Computed values

crystal	space group	system	theory	remark	result
tetragonal Cu<sub>2</sub>CdGeTe<sub>4</sub>	I-42m	-	GW (G₀W₀@r2SCAN)	-	computed energy gap between occupied and unoccupied states 0.285 eV
triclinic Rb<sub>2</sub>Sb<sub>2</sub>SSe<sub>3</sub>	P1	P atom occupying a Se lattice site (P<sub>Se</sub>) (site 1 of 3), substituted fraction x = 1/12	DD-RSH-CAM	-	computed energy gap between occupied and unoccupied states 1.387 eV; total spin moment m<sub>s</sub> of the cell 1 μ_B; maximum local spin moment 0.315 μ_B
tetragonal WO<sub>3</sub>	P4/ncc	Rh atom occupying a W lattice site (Rh<sub>W</sub>), 25% Rh substitution	hybrid DFT (HSE06)	doubtful: the moment doesn't fit the electron count, so bands are partly filled on this k-mesh	computed energy gap between occupied and unoccupied states 0.000 eV; total spin moment m<sub>s</sub> of the cell 2.111 μ_B; maximum local spin moment 0.844 μ_B
WMo3SSe7	Pm	neutral Mo vacancy (site 3 of 3), 24-atom cell	hybrid DFT (HSE06)	-	computed energy gap between occupied and unoccupied states 0.000 eV
monoclinic Zr<sub>2</sub>Sn<sub>3</sub>Se<sub>10</sub>	C2/m	neutral Zr self-interstitial (Zr<sub>i</sub>), 30-atom supercell	SG4	-	computed energy gap between occupied and unoccupied states 0.000 eV
orthorhombic BaP<sub>2</sub>O<sub>4</sub>H<sub>4</sub>	Ccce	Cl atom occupying an O lattice site (Cl<sub>O</sub>), substituted fraction x = 1/16	HSE06+D3(BJ)	-	computed energy gap between occupied and unoccupied states 2.334 eV; total spin moment m<sub>s</sub> of the cell 1 μ_B; maximum local spin moment 0.153 μ_B
rhombohedral MgZnGa<sub>4</sub>O<sub>8</sub>	R3m	neutral vacancy on the Ga sublattice (V<sub>Ga</sub>) (6-fold site), 56-atom supercell	hybrid DFT (HSE06)	doubtful	computed energy gap between occupied and unoccupied states 0.669 eV
rhombohedral Ba<sub>2</sub>AuP	R-3m	neutral vacancy on the P sublattice (V<sub>P</sub>), 28-atom supercell	DFT-PBEsol	-	computed energy gap between occupied and unoccupied states 0.000 eV
MgS2O7	P-1	V substituting for S (4-fold site), 1 in 8	HISS	-	computed energy gap between occupied and unoccupied states 3.740 eV; total spin moment m<sub>s</sub> of the cell 1 μ_B; maximum local spin moment 0.806 μ_B
tetragonal SnGe<sub>11</sub>	P-4m2	neutral vacancy on the Ge sublattice (V<sub>Ge</sub>) (site 4 of 6), 24-atom supercell	DFT (LDA)	-	computed energy gap between occupied and unoccupied states 0.000 eV
tetragonal HfTiNiSi<sub>2</sub>	I-4m2	Nb atom occupying a Hf lattice site (Nb<sub>Hf</sub>), substituted fraction x = 1/5	hybrid DFT (HSE06)	-	computed energy gap between occupied and unoccupied states 0.000 eV
Cd2Zn2SeTe3	P3m1	Bi substituting for Te (site 2 of 3), 1 in 12	DFT (LDA)	doubtful: the moment doesn't fit the electron count, so bands are partly filled on this k-mesh	computed energy gap between occupied and unoccupied states 0.000 eV
Ge16SnSe15	Cm	-	DFT (LDA)	-	computed energy gap between occupied and unoccupied states 0.090 eV
rhombohedral Li<sub>2</sub>Cd<sub>2</sub>PSb	R3m	neutral Cd self-interstitial (Cd<sub>i</sub>), 24-atom supercell	hybrid DFT (HSE06)	-	computed energy gap between occupied and unoccupied states 0.000 eV
trigonal Sc<sub>6</sub>WSb<sub>2</sub>	P31m	neutral Sb antisite on the Sc site (Sb<sub>Sc</sub>) (12-fold site), 27-atom supercell	hybrid DFT (HSE06)	-	computed energy gap between occupied and unoccupied states 0.000 eV
Ba2LaO6Ru	P-1	Zr(Ru), sublattice concentration 1/4	PBEsol0	not the ground state	computed energy gap between occupied and unoccupied states 1.002 eV; total spin moment m<sub>s</sub> of the cell 8 μ_B; maximum local spin moment 1.843 μ_B
orthorhombic Cd<sub>2</sub>OS	Pnma	neutral vacancy on the Cd sublattice (V<sub>Cd</sub>) (4-fold site), 32-atom supercell	DD-r2SCANH	-	computed energy gap between occupied and unoccupied states 0.000 eV; maximum local spin moment 0.156 μ_B
In2GaN3	P-4m2	Zn substituting for In (site 3 of 3), 1 in 16	DFT (LDA)	-	computed energy gap between occupied and unoccupied states 0.000 eV
stannite-type Cu<sub>2</sub>ZnGeSe<sub>4</sub>	-	Ta atom occupying a Zn lattice site (Ta<sub>Zn</sub>), substituted fraction x = 1/4	DFT (LDA)	-	computed energy gap between occupied and unoccupied states 0.000 eV
SrCO3	Imm2	B substituting for C, 1 in 8	DD-PBE0	-	computed energy gap between occupied and unoccupied states 4.201 eV; total spin moment m<sub>s</sub> of the cell 1 μ_B; maximum local spin moment 0.652 μ_B
tetragonal MoOCl<sub>4</sub>	I4	F atom occupying an O lattice site (F<sub>O</sub>), substituted fraction x = 1/4	DFT (LDA)	doubtful: the cell's symmetry or starting geometry may have kept it from a lower structure	computed energy gap between occupied and unoccupied states 0.000 eV
orthorhombic AgNCO	Cmcm	Ge atom occupying an O lattice site (Ge<sub>O</sub>), substituted fraction x = 1/8	rVV10	-	computed energy gap between occupied and unoccupied states 0.615 eV
HfZr2SnSe8	P-3m1	V substituting for Sn, 1 in 4	rVV10	doubtful: the moment doesn't fit the electron count, so bands are partly filled on this k-mesh	computed energy gap between occupied and unoccupied states 0.000 eV
monoclinic In<sub>4</sub>P<sub>3</sub>As	Pm	Si atom occupying an In lattice site (Si<sub>In</sub>) (site 1 of 8), substituted fraction x = 1/16	MVS	-	computed energy gap between occupied and unoccupied states 0.000 eV